PBE0-D3(BJ)//ωB97X-D3(BJ) gives gas-phase negative ion formation via e⁻ + WCl3Br → WCl2Br + Cl⁻ (remark: not checked against measurements) a thermodynamic threshold energy at 0 K of 0.35 eV. B2GP-PLYP-D3(BJ)//ωB97X-D3(BJ) predicts that the RuBr3⁺ + O + 2e⁻ channel in electron ionization of gaseous RuOBr3 (remark: not checked against measurements; a ground state's spin is unsure) has a thermodynamic threshold energy at 0 K of 13.58 eV. PBE0-D3(BJ)//ωB97X-D3(BJ) predicts that the gas-phase dissociative ionization e⁻ + B(OiPr)3 → B(OiPr)2⁺ + OiPr + 2 e⁻ (remark: not checked against measurements) has a thermodynamic threshold energy at 0 K of 11.15 eV. CCSD(T)//ωB97X-D3(BJ) predicts that CF3O⁻ formation by electron attachment to gas-phase CF3OH with loss of a neutral hydrogen atom (parent molecule: trifluoromethanol) (remark: not checked against measurements) has a thermodynamic threshold energy at 0 K of 0.59 eV. ωB97M-V//ωB97X-D3(BJ) predicts that the gas-phase ion-pair formation e⁻ + GaHMeCl → GaHCl⁺ + CH3⁻ + e⁻ (remark: not checked against measurements) has a thermodynamic threshold energy at 0 K of 10.65 eV. r2SCAN-D4//ωB97X-D3(BJ) predicts that the Si(SiH3)⁺ + Cl + 2e⁻ channel in electron ionization of gaseous Si(SiH3)Cl (remark: not checked against measurements) has a thermodynamic threshold energy at 0 K of 12.16 eV. CCSD(T)//ωB97X-D3(BJ) gives the gas-phase dissociative ionization e⁻ + BH(NMe2)2 → BH(NMe2) + NMe2⁺ + 2 e⁻ (remark: not checked against measurements; a ground state's spin is unsure; the ion is taken intact, though it has a lower isomer) a thermodynamic threshold energy at 0 K of 13.76 eV. ωB97M-V//ωB97X-D3(BJ) predicts that gas-phase negative ion formation via e⁻ + TaCl2Br → TaClBr + Cl⁻ (remark: not checked against measurements; a ground state's spin is unsure) has a thermodynamic threshold energy at 0 K of 1.21 eV. B2GP-PLYP-D3(BJ)//ωB97X-D3(BJ) gives dissociative electron capture by RhI yielding Rh⁻ + I in the gas phase (remark: not checked against measurements; includes a large, rough spin-orbit shift; an atom's spin-orbit lowering may be too small) a thermodynamic threshold energy at 0 K of 1.67 eV. PBE0-D3(BJ)//ωB97X-D3(BJ) predicts that the gas-phase ion-pair formation e⁻ + V(OMe)3 → V(OMe)2⁺ + OCH3⁻ + e⁻ (remark: not checked against measurements) has a thermodynamic threshold energy at 0 K of 8.96 eV. ωB97M-V//ωB97X-D3(BJ) gives the gas-phase dissociative electron attachment e⁻ + Co(CO)(NO)(NCMe) → Co(CO)(NCMe)⁻ + NO (NCMe: acetonitrile) (remark: not checked against measurements; spin-contaminated; a ground state's spin is unsure) a thermodynamic threshold energy at 0 K of 1.14 eV. B2GP-PLYP-D3(BJ)//ωB97X-D3(BJ) gives the gas-phase dissociative electron attachment e⁻ + Nb(O)Me → NbO⁻ + CH3 (remark: not checked against measurements; spin-contaminated) a thermodynamic threshold energy at 0 K of 1.54 eV. CCSD(T)//ωB97X-D3(BJ) predicts that the gas-phase ion-pair formation e⁻ + Si(iPr)Cl2 → Si(iPr)Cl⁺ + Cl⁻ + e⁻ (remark: not checked against measurements) has a thermodynamic threshold energy at 0 K of 8.09 eV. PBE0-D3(BJ)//ωB97X-D3(BJ) predicts that dissociative ionization of gaseous SiF3(OSiH3) into SiF2(OSiH3) + F⁺ + 2 e⁻ by electron impact (remark: not checked against measurements) has a thermodynamic threshold energy at 0 K of 24.20 eV. CCSD(T)//ωB97X-D3(BJ) gives the gas-phase dissociative ionization e⁻ + CF3COMe → CF3CO + CH3⁺ + 2 e⁻ (parent molecule: 1,1,1-trifluoroacetone) a thermodynamic threshold energy at 0 K of 13.60 eV. B2GP-PLYP-D3(BJ)//ωB97X-D3(BJ) predicts that the gas-phase dissociative electron attachment e⁻ + SeMe(CF3) → Se(CF3) + CH3⁻ (remark: not checked against measurements) has a thermodynamic threshold energy at 0 K of 2.79 eV. PBE0-D3(BJ)//ωB97X-D3(BJ) gives the gas-phase dissociative electron attachment e⁻ + GaMe2(NiPr2) → GaMe(NiPr2) + CH3⁻ (remark: not checked against measurements) a thermodynamic threshold energy at 0 K of 3.24 eV. r2SCAN-D4//ωB97X-D3(BJ) predicts that the gas-phase dissociative ionization e⁻ + MoCp(NO) → MoCp + NO⁺ + 2 e⁻ (remark: not checked against measurements; a ground state's spin is unsure) has a thermodynamic threshold energy at 0 K of 13.36 eV. B2GP-PLYP-D3(BJ)//ωB97X-D3(BJ) predicts that dissociative ionization of gaseous AlCl2(NCO) into AlCl(NCO) + Cl⁺ + 2 e⁻ by electron impact (remark: not checked against measurements) has a thermodynamic threshold energy at 0 K of 17.85 eV. B2GP-PLYP-D3(BJ)//ωB97X-D3(BJ) gives the gas-phase dissociative ionization e⁻ + CF3CH2 → CH2=CF2 + F⁺ + 2 e⁻ (parent molecule: 2,2,2-trifluoroethyl radical) (remark: not checked against measurements) a thermodynamic threshold energy at 0 K of 19.97 eV. B2GP-PLYP-D3(BJ)//ωB97X-D3(BJ) gives the gas-phase ion-pair formation e⁻ + SiMe2(NHSiMe3) → SiMe2⁻ + NHSiMe3⁺ (rearranged) + e⁻ (remark: not checked against measurements) a thermodynamic threshold energy at 0 K of 8.98 eV. CCSD(T)//ωB97X-D3(BJ) gives the gas-phase dissociative ionization e⁻ + InHMe → InMe + H⁺ + 2 e⁻ (remark: not checked against measurements) a thermodynamic threshold energy at 0 K of 14.92 eV. PBE0-D3(BJ)//ωB97X-D3(BJ) gives the gas-phase ion-pair formation e⁻ + MoCl4(OtBu) → MoCl4⁻ + OtBu⁺ (rearranged) + e⁻ (remark: not checked against measurements) a thermodynamic threshold energy at 0 K of 5.61 eV. ωB97M-V//ωB97X-D3(BJ) predicts that SiFBrI⁻ formation by electron attachment to gas-phase SiFBr2I with loss of a neutral bromine atom (remark: not checked against measurements) has a thermodynamic threshold energy at 0 K of 0.69 eV. CCSD(T)//ωB97X-D3(BJ) predicts that the gas-phase dissociative ionization e⁻ + InMe(SiH3) → InMe⁺ + SiH3 + 2 e⁻ (remark: not checked against measurements) has a thermodynamic threshold energy at 0 K of 8.44 eV. r2SCAN-D4//ωB97X-D3(BJ) predicts that the electron-induced heterolytic cleavage InCl2(OH) → InCl(OH)⁺ + Cl⁻ in the gas phase (remark: not checked against measurements) has a thermodynamic threshold energy at 0 K of 8.10 eV. B2GP-PLYP-D3(BJ)//ωB97X-D3(BJ) gives gas-phase negative ion formation via e⁻ + TaH2Cl2 → TaH2Cl + Cl⁻ (remark: not checked against measurements) a thermodynamic threshold energy at 0 K of 1.58 eV. r2SCAN-D4//ωB97X-D3(BJ) gives gas-phase negative ion formation via e⁻ + ZrCl2Br2 → ZrClBr2 + Cl⁻ (remark: not checked against measurements) a thermodynamic threshold energy at 0 K of 1.36 eV. PBE0-D3(BJ)//ωB97X-D3(BJ) predicts that the electron-induced heterolytic cleavage CH2Cl → CHCl⁺ + H⁻ in the gas phase (remark: not checked against measurements) has a thermodynamic threshold energy at 0 K of 12.91 eV. ωB97M-V//ωB97X-D3(BJ) gives the gas-phase ion-pair formation e⁻ + tfac → CH3C(O)CHCO⁺ + CF3⁻ + e⁻ (parent molecule: the neutral radical of the trifluoroacetylacetonato ligand) (remark: not checked against measurements) a thermodynamic threshold energy at 0 K of 8.86 eV. r2SCAN-D4//ωB97X-D3(BJ) predicts that the MoCl4(SH)⁺ (weakly bound adduct) + Cl + 2e⁻ channel in electron-impact ionization of gas-phase MoCl5(SH) (remark: not checked against measurements) has a thermodynamic threshold energy at 0 K of 9.54 eV. r2SCAN-D4//ωB97X-D3(BJ) predicts that the gas-phase dissociative ionization e⁻ + GeCl2(OEt) → GeCl2 + OEt⁺ (rearranged) + 2 e⁻ (remark: not checked against measurements) has a thermodynamic threshold energy at 0 K of 8.13 eV.